{"compound": "amorphous InGaZnO4 (cooled at 270 K/ps)", "system": "Zn atom (with a share of the trapped electrons; neighbours O at 1.98, 2.17 and 2.20 Å; nearest metal In at 2.58 Å; 1.57 Å from the defect) at an O vacancy holding one H (charge -1; as H on metal; the missing O was bonded to 1 In, 1 Ga and 1 Zn; nearest metals Zn at 1.6 Å, In at 2.0 Å, Ga at 2.5 Å, Zn at 3.1 Å and Zn at 3.5 Å)", "method": "HSE06 ΔSCF on r2SCAN geometries", "remark": "not checked against measurements; a learned potential made the glass; it may ionize in a larger cell; metals trap two of the electrons, and in HSE06 such forms are almost never as stable as charge +1; includes a lasting rearrangement of the glass; without the cell's charged background, about 0.2 eV higher per unit of positive charge", "Zn 2p core-level binding energy shift relative to the Zn average in the defect-free film [eV]": -0.08}